DFT results

When cubic LaCoO3 [Pm-3m] (element: O, temperature: 1200, vacancies: 2) is calculated with PET-MAD, by classical dynamics (remark: an upper limit), the base-10 logarithm of the oxygen tracer diffusivity D* (or its upper bound) at 1200 K and 2% vacancies on the O sublattice, by MD using a universal MLIP is -8.19 cm²/s and the log10 partial ionic conductivity of oxygen at 1200 K with 2% of O sites unoccupied (MD with a universal ML force field, value or upper bound) is -2.67 S/cm.